{"formula": "corundum (Al2O3)", "case": "complex formed by germanium on the aluminum site and a vacant oxygen site, minimum-energy configuration at every charge state", "xc": "HSE", "remark": "the supercell may bias an open shell's anisotropy; not checked against measurements", "hydrostatic strain-induced shift in formation energy for charge state q = 0 at ΔV/V = -1.5% [meV]": 126, "hydrostatic strain-induced shift in formation energy for charge state q = 0 at ΔV/V = +1.5% [meV]": -133, "change in defect formation energy at -2% biaxial strain in the (001) plane for charge state 0 [meV]": 146, "change in defect formation energy at +2% biaxial strain in the (001) plane for charge state 0 [meV]": -309, "strain-induced shift in formation energy for the lowest-energy defect orientation, uniaxial stress along [100], -1% strain, q = 0 [meV]": 8, "strain-induced shift in formation energy for the lowest-energy defect orientation, uniaxial stress along [100], +1% strain, q = 0 [meV]": -69}
{"formula": "hexagonal GaN", "case": "interstitial tungsten atom, minimum-energy configuration at every charge state", "xc": "HSE", "remark": "not checked against measurements", "change in defect formation energy at -1.5% volumetric strain under hydrostatic deformation, charge state +3, Fermi level at the VBM [meV]": 396, "change in defect formation energy at +1.5% volumetric strain under hydrostatic deformation, charge state +3, Fermi level at the VBM [meV]": -403, "ΔE_form (+2% biaxial strain, (001) plane, q = +3, EF at VBM) [meV]": -574, "strain-induced shift in formation energy for the lowest-energy defect orientation, uniaxial stress along [100], -1% strain, q = +3, EF = E_VBM [meV]": 270, "strain-induced shift in formation energy for the lowest-energy defect orientation, uniaxial stress along [100], +1% strain, q = +3, EF = E_VBM [meV]": -84}
{"formula": "zinc blende BN", "case": "nitrogen self-interstitial, minimum-energy configuration at every charge state", "xc": "HSE", "remark": "not checked against measurements", "change in defect formation energy at -1.5% volumetric strain under hydrostatic deformation, charge state -1, Fermi level at the VBM [meV]": 436, "change in defect formation energy at +1.5% volumetric strain under hydrostatic deformation, charge state -1, Fermi level at the VBM [meV]": -426, "E_f(ε) − E_f(0) for charge state q = -1 with EF at the VBM, biaxial strain ε = -2% in the (001) plane, most favorable orientation [meV]": 169, "E_f(ε) − E_f(0) for charge state q = -1 with EF at the VBM, biaxial strain ε = +2% in the (001) plane, most favorable orientation [meV]": -1352, "strain-induced shift in formation energy for the lowest-energy defect orientation, uniaxial stress along [110], -1% strain, q = -1, EF = E_VBM [meV]": 18, "strain-induced shift in formation energy for the lowest-energy defect orientation, uniaxial stress along [110], +1% strain, q = -1, EF = E_VBM [meV]": -350}
{"formula": "zinc blende Si0.5Ge0.5", "case": "complex formed by boron on the germanium site and antimony on the silicon site, chemically ordered alloy, most stable configuration at every charge state", "xc": "HSE", "remark": "not checked against measurements", "hydrostatic strain-induced shift in formation energy for charge state q = 0 at ΔV/V = -1.5% [meV]": -72, "hydrostatic strain-induced shift in formation energy for charge state q = 0 at ΔV/V = +1.5% [meV]": 69, "E_f(ε) − E_f(0) for charge state q = 0, biaxial strain ε = -2% in the (001) plane, most favorable orientation [meV]": -127, "E_f(ε) − E_f(0) for charge state q = 0, biaxial strain ε = +2% in the (001) plane, most favorable orientation [meV]": 116, "strain-induced shift in formation energy for the lowest-energy defect orientation, uniaxial stress along [110], -1% strain, q = 0 [meV]": -36, "strain-induced shift in formation energy for the lowest-energy defect orientation, uniaxial stress along [110], +1% strain, q = 0 [meV]": 23}
{"formula": "alpha-MoSi2", "sg": "I4/mmm", "case": "rhenium on the molybdenum site", "xc": "GGA-PBEsol", "remark": "not checked against measurements", "change in defect formation energy at -1.5% volumetric strain under hydrostatic deformation [meV]": -29, "change in defect formation energy at +1.5% volumetric strain under hydrostatic deformation [meV]": 29, "ΔEf at -2% biaxial strain in the (001) plane [meV]": 7, "ΔEf at +2% biaxial strain in the (001) plane [meV]": -6, "ΔEf at -1% strain under uniaxial stress along [100] [meV]": -2, "ΔEf at +1% strain under uniaxial stress along [100] [meV]": -4}
{"formula": "β-Si3N4", "sg": "P63/m", "case": "Ge on Si's site next to a vacancy of Si, in its lowest form at each charge", "xc": "HSE", "remark": "not checked against measurements", "change in defect formation energy at -1.5% volumetric strain under hydrostatic deformation, charge state -2, Fermi level at the VBM [meV]": 48, "change in defect formation energy at +1.5% volumetric strain under hydrostatic deformation, charge state -2, Fermi level at the VBM [meV]": -68, "ΔE_form (-2% biaxial strain, (001) plane, q = -2, EF at VBM) [meV]": -156, "ΔE_form (+2% biaxial strain, (001) plane, q = -2, EF at VBM) [meV]": -45, "strain-induced shift in formation energy for the lowest-energy defect orientation, uniaxial stress along [100], -1% strain, q = -2, EF = E_VBM [meV]": -101, "strain-induced shift in formation energy for the lowest-energy defect orientation, uniaxial stress along [100], +1% strain, q = -2, EF = E_VBM [meV]": -46}
{"formula": "diamond cubic Si", "case": "interstitial hafnium atom, minimum-energy configuration at every charge state", "xc": "HSE", "remark": "the spin is unsure", "change in defect formation energy at -1.5% volumetric strain under hydrostatic deformation, charge state +1, Fermi level at the VBM [meV]": 132, "change in defect formation energy at +1.5% volumetric strain under hydrostatic deformation, charge state +1, Fermi level at the VBM [meV]": -125, "E_f(ε) − E_f(0) for charge state q = +1 with EF at the VBM, biaxial strain ε = -2% in the (001) plane, most favorable orientation [meV]": 321, "E_f(ε) − E_f(0) for charge state q = +1 with EF at the VBM, biaxial strain ε = +2% in the (001) plane, most favorable orientation [meV]": -36, "strain-induced shift in formation energy for the lowest-energy defect orientation, uniaxial stress along [110], -1% strain, q = +1, EF = E_VBM [meV]": 122, "strain-induced shift in formation energy for the lowest-energy defect orientation, uniaxial stress along [110], +1% strain, q = +1, EF = E_VBM [meV]": -13}
{"formula": "zinc blende GaP", "case": "vacant phosphorus site, minimum-energy configuration at every charge state", "xc": "HSE", "remark": "not checked against measurements", "change in defect formation energy at -1.5% volumetric strain under hydrostatic deformation, charge state +1, Fermi level at the VBM [meV]": -59, "change in defect formation energy at +1.5% volumetric strain under hydrostatic deformation, charge state +1, Fermi level at the VBM [meV]": 41, "E_f(ε) − E_f(0) for charge state q = +1 with EF at the VBM, biaxial strain ε = -2% in the (001) plane, most favorable orientation [meV]": -112, "E_f(ε) − E_f(0) for charge state q = +1 with EF at the VBM, biaxial strain ε = +2% in the (001) plane, most favorable orientation [meV]": 139, "strain-induced shift in formation energy for the lowest-energy defect orientation, uniaxial stress along [110], -1% strain, q = +1, EF = E_VBM [meV]": -22, "strain-induced shift in formation energy for the lowest-energy defect orientation, uniaxial stress along [110], +1% strain, q = +1, EF = E_VBM [meV]": 20}
{"formula": "wurtzite AlN", "case": "arsenic on the nitrogen site, minimum-energy configuration at every charge state", "xc": "HSE", "remark": "not checked against measurements", "change in defect formation energy at -1.5% volumetric strain under hydrostatic deformation, charge state +1, Fermi level at the VBM [meV]": 329, "change in defect formation energy at +1.5% volumetric strain under hydrostatic deformation, charge state +1, Fermi level at the VBM [meV]": -322, "ΔE_form (-2% biaxial strain, (001) plane, q = +1, EF at VBM) [meV]": 697, "ΔE_form (+2% biaxial strain, (001) plane, q = +1, EF at VBM) [meV]": -645, "strain-induced shift in formation energy for the lowest-energy defect orientation, uniaxial stress along [100], -1% strain, q = +1, EF = E_VBM [meV]": 115, "strain-induced shift in formation energy for the lowest-energy defect orientation, uniaxial stress along [100], +1% strain, q = +1, EF = E_VBM [meV]": -117}
{"formula": "beta-Ga2O3", "sg": "C2/m", "case": "Co on Ga's site, in its lowest form at each charge", "xc": "HSE", "remark": "the supercell may bias an open shell's anisotropy; not checked against measurements", "change in defect formation energy at -1.5% volumetric strain under hydrostatic deformation, charge state -1, Fermi level at the VBM [meV]": 66, "change in defect formation energy at +1.5% volumetric strain under hydrostatic deformation, charge state -1, Fermi level at the VBM [meV]": -68, "ΔE_form (-2% biaxial strain, (001) plane, q = -1, EF at VBM) [meV]": 125, "ΔE_form (+2% biaxial strain, (001) plane, q = -1, EF at VBM) [meV]": -252, "ΔEf (q = -1, EF = E_VBM) at -1% strain under uniaxial stress along [100] [meV]": 14, "ΔEf (q = -1, EF = E_VBM) at +1% strain under uniaxial stress along [100] [meV]": -17}
{"formula": "anatase O2Ti", "sg": "I4_1/amd", "case": "aluminum on the titanium site, minimum-energy configuration at every charge state", "xc": "HSE", "remark": "not checked against measurements", "change in defect formation energy at -1.5% volumetric strain under hydrostatic deformation, charge state -1, Fermi level at the VBM [meV]": -69, "ΔE_form (-2% biaxial strain, (001) plane, q = -1, EF at VBM) [meV]": 30, "ΔEf (q = -1, EF = E_VBM) at -1% strain under uniaxial stress along [100] [meV]": 9}
{"formula": "ZrSiO4", "sg": "I41/amd", "case": "vacancy of O, in its lowest form at each charge", "xc": "HSE", "remark": "not checked against measurements", "hydrostatic strain-induced shift in formation energy for charge state q = 0 at ΔV/V = -1.5% [meV]": -74, "hydrostatic strain-induced shift in formation energy for charge state q = 0 at ΔV/V = +1.5% [meV]": 61, "change in defect formation energy at -2% biaxial strain in the (001) plane for charge state 0 [meV]": -122, "change in defect formation energy at +2% biaxial strain in the (001) plane for charge state 0 [meV]": 40, "strain-induced shift in formation energy for the lowest-energy defect orientation, uniaxial stress along [100], -1% strain, q = 0 [meV]": -30, "strain-induced shift in formation energy for the lowest-energy defect orientation, uniaxial stress along [100], +1% strain, q = 0 [meV]": 13}
{"formula": "rutile O2Sn", "case": "complex formed by nitrogen on the oxygen site and nitrogen on the oxygen site, minimum-energy configuration at every charge state", "xc": "HSE", "remark": "the supercell may bias an open shell's anisotropy; not checked against measurements", "change in defect formation energy at -1.5% volumetric strain under hydrostatic deformation, charge state +2, Fermi level at the VBM [meV]": 113, "change in defect formation energy at +1.5% volumetric strain under hydrostatic deformation, charge state +2, Fermi level at the VBM [meV]": -122, "ΔE_form (-2% biaxial strain, (001) plane, q = +2, EF at VBM) [meV]": -6, "ΔE_form (+2% biaxial strain, (001) plane, q = +2, EF at VBM) [meV]": -71, "strain-induced shift in formation energy for the lowest-energy defect orientation, uniaxial stress along [100], -1% strain, q = +2, EF = E_VBM [meV]": -44, "strain-induced shift in formation energy for the lowest-energy defect orientation, uniaxial stress along [100], +1% strain, q = +2, EF = E_VBM [meV]": -51}
{"formula": "Co", "sg": "Fm-3m", "case": "Mo on Co's site", "xc": "RPBE", "remark": "this method missed its lab check", "change in defect formation energy at -1.5% volumetric strain under hydrostatic deformation [meV]": 80, "change in defect formation energy at +1.5% volumetric strain under hydrostatic deformation [meV]": -76, "ΔEf at -2% biaxial strain in the (111) plane [meV]": 163, "ΔEf at +2% biaxial strain in the (111) plane [meV]": -135, "ΔEf at -1% strain under uniaxial stress along [100] [meV]": 15, "ΔEf at +1% strain under uniaxial stress along [100] [meV]": -14}
{"formula": "3C-CSi", "sg": "F-43m", "case": "complex formed by boron on the silicon site and an interstitial hydrogen atom, minimum-energy configuration at every charge state", "xc": "HSE", "remark": "not checked against measurements", "hydrostatic strain-induced shift in formation energy for charge state q = 0 at ΔV/V = -1.5% [meV]": -32, "hydrostatic strain-induced shift in formation energy for charge state q = 0 at ΔV/V = +1.5% [meV]": 28, "E_f(ε) − E_f(0) for charge state q = 0, biaxial strain ε = -2% in the (001) plane, most favorable orientation [meV]": -76, "E_f(ε) − E_f(0) for charge state q = 0, biaxial strain ε = +2% in the (001) plane, most favorable orientation [meV]": 37, "strain-induced shift in formation energy for the lowest-energy defect orientation, uniaxial stress along [110], -1% strain, q = 0 [meV]": -74, "strain-induced shift in formation energy for the lowest-energy defect orientation, uniaxial stress along [110], +1% strain, q = 0 [meV]": -49}
{"formula": "cubic BAs", "sg": "F-43m", "case": "As on B's site next to interstitial H, in its lowest form at each charge", "xc": "HSE", "remark": "not checked against measurements", "change in defect formation energy at -1.5% volumetric strain under hydrostatic deformation, charge state +1, Fermi level at the VBM [meV]": 282, "change in defect formation energy at +1.5% volumetric strain under hydrostatic deformation, charge state +1, Fermi level at the VBM [meV]": -274, "E_f(ε) − E_f(0) for charge state q = +1 with EF at the VBM, biaxial strain ε = -2% in the (001) plane, most favorable orientation [meV]": 682, "E_f(ε) − E_f(0) for charge state q = +1 with EF at the VBM, biaxial strain ε = +2% in the (001) plane, most favorable orientation [meV]": -365, "strain-induced shift in formation energy for the lowest-energy defect orientation, uniaxial stress along [110], -1% strain, q = +1, EF = E_VBM [meV]": 193, "strain-induced shift in formation energy for the lowest-energy defect orientation, uniaxial stress along [110], +1% strain, q = +1, EF = E_VBM [meV]": -108}
{"formula": "face-centered cubic Pt", "case": "substitutional molybdenum atom", "xc": "GGA-PBEsol", "remark": "this method missed its lab check", "change in defect formation energy at -1.5% volumetric strain under hydrostatic deformation [meV]": -8, "change in defect formation energy at +1.5% volumetric strain under hydrostatic deformation [meV]": 8, "ΔEf at -2% biaxial strain in the (111) plane [meV]": 50, "ΔEf at +2% biaxial strain in the (111) plane [meV]": 68, "ΔEf at -1% strain under uniaxial stress along [100] [meV]": 1, "ΔEf at +1% strain under uniaxial stress along [100] [meV]": 2}
{"formula": "monoclinic HfO2", "sg": "P21/c", "case": "interstitial N, in its lowest form at each charge", "xc": "HSE", "remark": "the supercell may bias an open shell's anisotropy; not checked against measurements", "change in defect formation energy at -1.5% volumetric strain under hydrostatic deformation, charge state +2, Fermi level at the VBM [meV]": 84, "change in defect formation energy at +1.5% volumetric strain under hydrostatic deformation, charge state +2, Fermi level at the VBM [meV]": -111, "ΔE_form (-2% biaxial strain, (001) plane, q = +2, EF at VBM) [meV]": 167, "ΔE_form (+2% biaxial strain, (001) plane, q = +2, EF at VBM) [meV]": -235, "ΔEf (q = +2, EF = E_VBM) at -1% strain under uniaxial stress along [100] [meV]": -10, "ΔEf (q = +2, EF = E_VBM) at +1% strain under uniaxial stress along [100] [meV]": 3}
{"formula": "CuAu-type In0.5Ga0.5As", "case": "complex formed by silicon on the gallium site and an interstitial hydrogen atom, chemically ordered alloy, most stable configuration at every charge state", "xc": "HSE", "remark": "not checked against measurements", "hydrostatic strain-induced shift in formation energy for charge state q = 0 at ΔV/V = -1.5% [meV]": -8, "hydrostatic strain-induced shift in formation energy for charge state q = 0 at ΔV/V = +1.5% [meV]": 4, "change in defect formation energy at -2% biaxial strain in the (001) plane for charge state 0 [meV]": -7, "change in defect formation energy at +2% biaxial strain in the (001) plane for charge state 0 [meV]": -4, "strain-induced shift in formation energy for the lowest-energy defect orientation, uniaxial stress along tetragonal [100], -1% strain, q = 0 [meV]": -4, "strain-induced shift in formation energy for the lowest-energy defect orientation, uniaxial stress along tetragonal [100], +1% strain, q = 0 [meV]": -6}
{"formula": "C", "sg": "Fd-3m", "case": "Rh on C's site, in its lowest form at each charge", "xc": "HSE", "change in defect formation energy at -1.5% volumetric strain under hydrostatic deformation, charge state +1, Fermi level at the VBM [meV]": 510, "change in defect formation energy at +1.5% volumetric strain under hydrostatic deformation, charge state +1, Fermi level at the VBM [meV]": -495, "E_f(ε) − E_f(0) for charge state q = +1 with EF at the VBM, biaxial strain ε = -2% in the (001) plane, most favorable orientation [meV]": 1354, "E_f(ε) − E_f(0) for charge state q = +1 with EF at the VBM, biaxial strain ε = +2% in the (001) plane, most favorable orientation [meV]": -894, "strain-induced shift in formation energy for the lowest-energy defect orientation, uniaxial stress along [110], -1% strain, q = +1, EF = E_VBM [meV]": 346, "strain-induced shift in formation energy for the lowest-energy defect orientation, uniaxial stress along [110], +1% strain, q = +1, EF = E_VBM [meV]": -227}
{"formula": "diamond-cubic Ge", "case": "complex formed by a substitutional boron atom and an interstitial fluorine atom, minimum-energy configuration at every charge state", "xc": "HSE", "remark": "the pair may not be bound", "change in defect formation energy at -1.5% volumetric strain under hydrostatic deformation, charge state -2, Fermi level at the VBM [meV]": -99, "E_f(ε) − E_f(0) for charge state q = -2 with EF at the VBM, biaxial strain ε = -2% in the (001) plane, most favorable orientation [meV]": -381, "strain-induced shift in formation energy for the lowest-energy defect orientation, uniaxial stress along [110], -1% strain, q = -2, EF = E_VBM [meV]": -180}
{"formula": "MgO", "sg": "Fm-3m", "case": "Na on Mg's site next to a vacancy of Mg, in its lowest form at each charge", "xc": "HSE", "remark": "the supercell may bias an open shell's anisotropy; not checked against measurements", "change in defect formation energy at -1.5% volumetric strain under hydrostatic deformation, charge state -1, Fermi level at the VBM [meV]": 122, "change in defect formation energy at +1.5% volumetric strain under hydrostatic deformation, charge state -1, Fermi level at the VBM [meV]": -129, "E_f(ε) − E_f(0) for charge state q = -1 with EF at the VBM, biaxial strain ε = -2% in the (001) plane, most favorable orientation [meV]": 131, "E_f(ε) − E_f(0) for charge state q = -1 with EF at the VBM, biaxial strain ε = +2% in the (001) plane, most favorable orientation [meV]": -288, "strain-induced shift in formation energy for the lowest-energy defect orientation, uniaxial stress along [110], -1% strain, q = -1, EF = E_VBM [meV]": -8, "strain-induced shift in formation energy for the lowest-energy defect orientation, uniaxial stress along [110], +1% strain, q = -1, EF = E_VBM [meV]": -117}
{"formula": "cubic Y2O3", "sg": "Ia-3", "case": "Si on Y's site next to a vacancy of O, in its lowest form at each charge", "xc": "HSE", "remark": "not checked against measurements", "change in defect formation energy at -1.5% volumetric strain under hydrostatic deformation, charge state +1, Fermi level at the VBM [meV]": -132, "change in defect formation energy at +1.5% volumetric strain under hydrostatic deformation, charge state +1, Fermi level at the VBM [meV]": 112, "E_f(ε) − E_f(0) for charge state q = +1 with EF at the VBM, biaxial strain ε = -2% in the (001) plane, most favorable orientation [meV]": -245, "E_f(ε) − E_f(0) for charge state q = +1 with EF at the VBM, biaxial strain ε = +2% in the (001) plane, most favorable orientation [meV]": 80, "strain-induced shift in formation energy for the lowest-energy defect orientation, uniaxial stress along [110], -1% strain, q = +1, EF = E_VBM [meV]": -62, "strain-induced shift in formation energy for the lowest-energy defect orientation, uniaxial stress along [110], +1% strain, q = +1, EF = E_VBM [meV]": 6}
{"formula": "B2 AlNi", "case": "indium on the nickel site", "xc": "GGA-PBEsol", "remark": "not checked against measurements", "change in defect formation energy at -1.5% volumetric strain under hydrostatic deformation [meV]": 222, "change in defect formation energy at +1.5% volumetric strain under hydrostatic deformation [meV]": -215, "ΔEf at -2% biaxial strain in the (001) plane [meV]": 200, "ΔEf at +2% biaxial strain in the (001) plane [meV]": -208, "ΔEf at -1% strain under uniaxial stress along [100] [meV]": 29, "ΔEf at +1% strain under uniaxial stress along [100] [meV]": -32}